First-principles data

| Crystal | Symmetry | System | Functional | Remark | Result |
|---|---|---|---|---|---|
| β-trisilicon tetranitride | P6_3/m, no. 176 | complex formed by a C-for-N substitution and the O interstitial, ground-state structure at each charge state q | DD-r2SCAN | not checked against measurements | Ω_rel at q = 0 4.9 Å^3 |
| decomposition SiHI2* → SiI2* + H* over Si-terminated IrSi(011), indexed with b < a < c | - | - | optB88-vdW//rev-vdW-DF2 | not checked against measurements | energy of reaction with all species adsorbed separately -0.30 eV |
| chlorine-covered silicon (001) 2×1 surface | - | reaction GeH4(g) + Cl* → H* + GeH3Cl(g) (exchange with a surface group; the two bonds swap partners) at a surface Ge atom next to Si, periodic surface cell, 2.36 nm² | transition-state theory on HSE06-D3(BJ)//r2SCAN+rVV10 | not checked against measurements | log10(rate/s⁻¹) per free site from the gas at 1 Torr, 400 °C -6.7; log10(rate/s⁻¹) per free site from the gas at 1 Torr, 600 °C -4.4; log10(rate/s⁻¹) per free site from the gas at 1 Torr, 800 °C -3.0; log10(rate/s⁻¹) per free site from the gas at 1 Torr, 1000 °C -2.0 |
| dissociation of adsorbed Co(CO)(NO) into adsorbed Co(CO) and NO on the Si-terminated CoSi2(111) surface | - | - | harmonic transition-state theory on r2SCAN+rVV10//rev-vdW-DF2 | the same calculation in rev-vdW-DF2 missed its lab check on barriers; the saddle has no imaginary mode on a rigid slab | decadic logarithm of the forward rate coefficient in s⁻¹ at 200 °C 7.9; decadic logarithm of the forward rate coefficient in s⁻¹ at 300 °C 8.9; decadic logarithm of the forward rate coefficient in s⁻¹ at 400 °C 9.6; 300 °C reverse rate constant per site at unit coverages, log10(k/s⁻¹) 7.7 |
| antipolar orthorhombic (Pbca) Hf0.5Zr0.5O2 with Ti on 6.25% of the cation sites | - | stress-free, one quasi-random Hf15Zr15Ti2O64 cell | HSE06 on r2SCAN+rVV10 geometries | not checked against measurements | highest occupied level relative to that of the polar Pca2_1 phase, aligned at the anions -0.11 eV; conduction-band-minimum shift from the polar Pca21 phase's value, anion-aligned -0.12 eV |
| Nb substituting for one Ni atom at a depth of 3.8 Å in Si-terminated NiSi2(111) | - | - | rev-vdW-DF2 | this method missed its lab check on pure metals; a whole plane shifted sideways, so it may depend on the slab's size | incorporation energy of Nb in place of Ni with respect to crystalline Nb and ferromagnetic crystalline Ni 2.45 eV |
| 4H-SiC | P63mc | F on C's site next to a vacancy of C, 4H polytype, charge 0, spin 1/2, on the quasi-cubic site of C and the quasi-cubic site of C, about C1 symmetry, nucleus: F with 2 Si at 1.80 to 1.86 Å, part of the defect, 2.57 Å from the atom with the most spin | r2SCAN on HSE06 geometries | - | spin-up minus spin-down electron count in the atom's Voronoi cell 0.098 electrons |
| wurtzite gallium mononitride | - | Ga antisite on the N site, ground-state structure at each charge state q | HSE06 | it may have changed its form; not checked against measurements | thermodynamic transition level (0/-1) relative to the valence band maximum, uniaxial stress along [100] giving -1% strain, energetically preferred orientation 2.625 eV |
| amorphous 10:1:1 indium-gallium-zinc oxide | - | In atom (bonded to 6 O; 3.67 Å from the defect) at interstitial H (charge -1; as H on metal; nearest metals In at 1.8 Å, In at 2.1 Å, In at 2.8 Å, In at 2.8 Å and In at 2.8 Å) | HSE06 on r2SCAN geometries | such values missed their lab check, which had only other elements; a learned potential made the glass; usually not the lowest form at this charge; the sign means little, as η is near 1 | C_Q (e²qQ/h) of ¹¹⁵In -189 MHz |
| coherent epitaxial Co film on Ag(110) | - | - | r2SCAN+rVV10 | - | biaxial strain ε vs. fcc (110) at equal volume per atom (tensile > 0) 17.2 % |
| Ge | Fd-3m | Al on Ge's site at the intrinsic stacking fault on (111), charge 0, with its carrier, as in a heavily doped crystal | PBEsol on rescaled r2SCAN geometries (VASP) | not checked against measurements | E_seg at the site nearest the fault plane, negative for binding -0.046 eV |
| the gas-phase dissociative electron attachment e⁻ + IrMeCl2 → IrCl2⁻ + CH3 | - | - | CCSD(T)//ωB97X-D3(BJ) | not checked against measurements | thermodynamic energy threshold E_thr at 0 K -0.71 eV |
| gaseous B(OH2)⁻ | - | singlet, in loosely held pieces, anion of: aquaboron | ωB97X-D3(BJ) | - | B–O distance 1.238 angstrom |
| aqueous conversion of [Cu(C6H5O7)(OH)(H2O)]²⁻ (distorted square pyramidal, doublet, ligand bound by 1 alcohol OH and 2 carboxyl O, protonated at coordinated alcohol O) to [Cu(C6H5O7)(OH)(H2O)2]²⁻ (square pyramidal, doublet, ligand bound by 1 alcohol OH and 1 carboxyl O, protonated at coordinated alcohol O) | - | balanced by liquid water; ligand, in any protonation state: citrate | ωB97M-V/SMD//B3LYP-D4 with no outer waters | not checked against measurements | standard Gibbs energy difference (products − reactants) at 25 °C 16.2 kJ/mol |
| Rh | Fm-3m | Nb on Rh's site at the coherent twin boundary on (111) | r2SCAN | not checked against measurements | E_seg at the site nearest the fault plane, negative for binding -0.055 eV; minimum segregation energy among sites near the fault, negative if attractive -0.130 eV |
| gaseous RuOI⁺ | - | singlet, cation of: iodooxoruthenium | r2SCAN-D4//ωB97X-D3(BJ) | the triplet is spin-contaminated, so the true gap may differ much; a ground state's spin is unsure | S–T gap E_triplet − E_singlet (without ZPVE) 0.01 eV |
| H interstitial in amorphous In-Ga-Zn-O (In:Ga:Zn = 1:3:6) | - | realization no. 3 of the 154-atom cell, electron chemical potential at the CBM, atomic reference ½H2 | HISS | a learned potential made the glass; not checked against measurements | formation energy E^f[X^q] of the lowest-energy site, q = +1 -0.41 eV; energy of formation at the most favourable site (charge -1, only the hydride included at -1) -0.04 eV; formation energy of a hydroxyl with two nearby trapped electrons at the most stable site in charge state -1 0.34 eV |
| monoclinic ordered In0.125Al0.875N | Cm, no. 8 | Cd-for-In substitution, ordered alloy, elemental reference states for all atomic chemical potentials | rev-vdW-DF2 with HSE06 band edges | not checked against measurements | formation energy with the Fermi level at midgap 1.53 eV; most stable charge state with the Fermi level at midgap -1 e |
| methylated amorphous SiO2 (a model of SiOCH), with 2.8 Si-CH3 and 1.4 OH per nm², carrying the product of C-H* + RuO4 → C-(RuO4·H)* | - | H2 adsorbed, in-plane cell area 1.45 nm², pressure of the gas 10 Pa | transition-state theory on optB88-vdW//r2SCAN+rVV10 | not checked against measurements; one patch of a glass that a learned potential made; the slab may have a lower form | log10 of the equilibrium fractional coverage by the intact molecule at 250 °C, ignoring reactions -8.0 |
| perovskite phase of CaZrO3 | - | film orientation: (001), biaxial strain: -1%, SG: P21/m, axes: pseudocubic, a ≤ b | PBEsol on r2SCAN+rVV10 geometries | not checked against measurements | mean Born effective charge Z*_aa of O -2.77 e; average Z*_bb(O) -2.69 e; site-averaged BEC of O along c -2.75 e |
| I adatom on a freestanding 2H-MoS2 monolayer | - | - | rev-vdW-DF2 | - | stable charge state at midgap Fermi level 0.00 e |
| 4.5×10²⁰ cm⁻³ Ge-doped SiC (polytype 3C, F-43m, C-site dopant fraction 0.926%) | - | periodic dopants in charge state q = 0, undoped lattice parameters from r2SCAN, w/o SOC | TASK on r2SCAN geometries | not checked against measurements | rms electron–impurity matrix element times supercell volume at momentum transfer 1.44 Å⁻¹, 0.00 eV from the band edge 68 eV Å³ |
| fluorine interstitial in melt-quenched amorphous InGaZnO4 (3 K/ps) | - | site where it relaxes to a fluoride ion in the -1 charge state, F coordinated to two Zn (1.96, 2.02 Å) and one Ga (2.28 Å), Fermi level at the CBM, referenced to ½F2 | HISS | a learned potential made the glass; not checked against measurements; one site in one model; includes a lasting rearrangement of the glass | E^f (q = -1) -3.19 eV |
| polar dissociation of an isolated YH2 molecule to YH⁺ and H⁻ by electron impact | - | - | CCSD(T)//ωB97X-D3(BJ) | not checked against measurements | thermodynamic energy threshold E_thr at 0 K 8.15 eV |
| isolated neutral Se–Nb diatomic system | - | lowest-energy state found, with respect to the isolated atoms | scalar-relativistic Hartree-Fock | not checked against measurements | interaction energy ΔE_int at 1.3 Å 50.83 eV; interaction energy ΔE_int at 1.4 Å 33.29 eV; interaction energy ΔE_int at 1.5 Å 21.16 eV; interaction energy ΔE_int at 1.6 Å 12.93 eV; interaction energy ΔE_int at 1.8 Å 3.583 eV; interaction energy ΔE_int at 2 Å -0.418 eV |
| theta-aluminum(III) oxide | - | aluminum–oxygen divacancy, charge -2, spin 1/2, on the Al site with 4 O at a mean 1.77 Å and the O site with 3 Al at a mean 1.83 Å, about Cs symmetry, nucleus: Al with 5 O at 1.85 to 1.99 Å, with the most spin, mean of 2 alike | r2SCAN on HSE06 geometries | - | quadrupole coupling constant C_Q(²⁷Al) 5.29 MHz; spin-up minus spin-down electron count in the atom's Voronoi cell 0.302 electrons |
| reaction NH3* → NH2* + H* on Ru(0001) precovered with 1.3 dmbd per nm² | - | 1.59 nm² cell, dmbd: 2,3-dimethylbutadiene | harmonic transition-state theory on rev-vdW-DF2 | this method missed its lab check on clean surfaces' barriers; any barrier to entering the layer is left out | log10 of the unblocked reaction probability per gas-surface encounter at 300 °C (no blocking by the layer) -3.0 |
| bare TiN(100) | - | reaction Mo(PhEt)2 → Mo(PhEt)* + PhEt* (Mo(PhEt)2 = bis(ethylbenzene)molybdenum) at a full inhibitor layer of pyridine (bound by pyridine → C5H4N* + ½ H2; 4.5 per nm²), 1.78 nm² cell | r2SCAN+rVV10 | not checked against measurements; a structure isn't fully relaxed; from a constrained structure, not a true saddle | energy of the transition state with respect to the separated reactants 7.89 eV; ΔE_TS = E_TS(with inhibitor) − E_TS(without inhibitor), best site on each surface 7.91 eV |
| monoclinic HfO2 | P21/c | F on O's site next to a vacancy of O, on the O site with 4 Hf neighbours at a mean 2.20 Å and the O site with 3 Hf neighbours at a mean 2.08 Å, net spin 1 μB at charge +2 and 0 μB at charge +1, in a metastable form at charge +2 | HISS | the pair isn't bound at some charges; such values missed their lab check | emission FWHM at 0 K for electron capture in charge state +2 0.50 eV |
| post-reaction complex of the ligand exchange SiHCl3 + AlH3 → SiH2Cl2 + AlH2Cl in the gas phase | - | spin singlet | r2SCAN-D4//ωB97X-D3(BJ) | not checked against measurements | enthalpy relative to the separated reactants at 298 K -104.5 kJ/mol |
| Cl loss from adsorbed MoO(NH)Cl4 to give MoO(NH)Cl3* and Cl* on β-Mo2N(001) with Mo/N termination | - | - | rev-vdW-DF2 | this method missed its lab check | reaction barrier measured from the adsorbed reactant 0.04 eV |
| clean (010) surface of β-Ga2O3 | - | O atom (in ClMoO2; bonded to Mo, and to Ga of the surface) of the adsorbed product of the step MoO2Cl2 → MoO2Cl* + Cl*, surface coverage 0.73 nm⁻² | PBEsol ΔSCF on r2SCAN+rVV10 geometries | its lab check passed, but had no case like this; the surface is metastable, as it has a lower form; the product may have lower forms | oxygen 1s ionisation energy referred to the adsorbate-free surface's vacuum level after calibration against a single measured line 536.99 eV; oxygen 1s core-electron binding energy shift (ΔCEBE) from the same level in the substrate 0.56 eV |